Calculated properties

Ni at the Σ11 symmetric tilt grain boundary of bcc Mo with boundary plane (113) and tilt axis [1-10], energetically preferred interstitial position, 0.99 nm² of boundary area per solute atom
functional: DFT-r2SCAN
remark: this method missed its lab check
energy change on moving the solute from a substitutional site in bulk Mo to the segregation site: -1.16 eV